Simulation summary

* monoclinic hafnium(IV) oxide, zirconium–copper defect pair (Zr_Hf–Cu_i), charge +2, spin 1/2, about C1 symmetry, nucleus: Cu with 4 O at 1.90 to 1.91 Å and 2 Hf at 2.55 Å, part of the defect and with the most spin: PBEsol on HSE06 geometries (remark: transition-metal guests' couplings missed their lab check; the orbital term is left out, and may be large) axial hyperfine parameter b of copper-63 (A∥ = a_iso + 2b) -204 MHz
* GaP (gallium monophosphide), gallium-site copper, charge -1, spin 1/2, about C1 symmetry, nucleus: Cu with 4 P at 2.29 to 2.30 Å, part of the defect and with the most spin: PBEsol on HSE06 geometries (remark: transition-metal guests' couplings missed their lab check; the orbital term is left out, and may be large) axial hyperfine parameter b of copper-63 (A∥ = a_iso + 2b) -55.9 MHz